Simulation summary

SnCdSe2, two-dimensional crystal, uniaxial strain of +0.75% parallel to the shortest primitive vector by r²SCAN -> in-plane lateral strain -0.086 %
CuAlC2O6 [R-3] by GGA-PBE -> ΔH_f -1.56 eV atom⁻¹
RuCo2NiSi8 [R3m] by GGA-PBE -> electronic density of states near the Fermi level (within about 0.4 eV) 0.329 states/eV per atom
HgSiO3 [C2/m], at 2 GPa by mBJ -> computed E_g (direct) 1.697 eV